Computed values

Within PET-OMAD-S (machine-learned potential), Rh$_4$Bi$_4$Se$_3$S (space group R3, #146) (remark: without LO-TO splitting) is found to have a maximum zone-center phonon frequency (no LO-TO splitting) of 286 cm^-1.
Within PBEsol, Z phase (TaCrN) (biaxial ε$_∥$ = +1%, (100) plane) is found to have a mean atomic volume of 11.0 Å³ per atom.